Calculated properties

monoclinic Tl3Bi2SbTe6 (space group C2/m, monoclinic) / DFT-HSE06 / calculated bandgap: 0.51 eV
triclinic Pd3(AsO4)2 (space group P-1, triclinic) / DFT-r2SCAN / calculated bandgap: 0.99 eV
CaPbSn2S4 (space group P2/m) / DFT-HSE06 / calculated bandgap: 0.36 eV
RhPdAs (space group P-62m) / DFT-r2SCAN / calculated bandgap: 0.00 eV
monoclinic TiCu3Zn9 (space group C2/m, monoclinic) / DFT-r2SCAN / calculated bandgap: 0.00 eV
orthorhombic Li2CuZnF8 (space group Cmmm, orthorhombic) / DFT-r2SCAN / calculated bandgap: 0.00 eV
monoclinic Ba3CoMn2O9 (space group C2/m, monoclinic) / DFT-HSE06 / calculated bandgap: 2.80 eV
CsAuUTe3 (space group Cmcm) / r2SCAN+rVV10 / calculated bandgap: 0.60 eV
rhombohedral Ca2Fe3Sb(PO4)6 (space group R3, rhombohedral) / r2SCAN+U / calculated bandgap: 2.74 eV
tetragonal Rb2ZrBr4Cl2 (space group I4/mmm, tetragonal) / DFT-HSE06 / calculated bandgap: 3.77 eV
orthorhombic Cs2Mn3S4 (space group Ibam, orthorhombic) / DFT-HSE06 / calculated bandgap: 3.41 eV
Ho(TeO3)Cl (space group Pnma) / DFT-HSE06 (remark: 4f levels left out) / calculated bandgap: 5.29 eV
trigonal AcNpTiO6 (space group P312, trigonal) / DFT-HSE06 / calculated bandgap: 2.94 eV
orthorhombic BaSr7Mn2Ti6O24 (space group Amm2, orthorhombic) / DFT-HSE06 / calculated bandgap: 2.23 eV
monoclinic Ce2C2Cl (space group C2/c, monoclinic) / DFT-HSE06 / calculated bandgap: 0.00 eV
VPO4·2H2O (space group P21/c) / DFT-HSE06 / calculated bandgap: 3.11 eV